Mg3ZnO4 (C2/c), Na substituting for Mg (site 2 of 2), 1 in 12 | hybrid DFT (HSE06) (remark: doubtful: it includes the strain energy of another functional's geometry) | substitution energy: 5.02 eV
WAlO4 (tungsten aluminum oxide) (#12), P dopant on an O site (site 3 of 3), site fraction 1/24 | r2SCAN+D3(BJ) (remark: doubtful: it includes the strain energy of another functional's geometry) | substitution energy: 9.38 eV
ScNi2B (scandium nickel boride) (#153), Cu dopant on a Ni site, site fraction 1/18 | DFT (PBEsol) | substitution energy: 0.85 eV
zinc-blende ZnSe (F-43m), Te substituting for Se, 1 in 16 | r2SCAN+SOC | substitution energy: 0.74 eV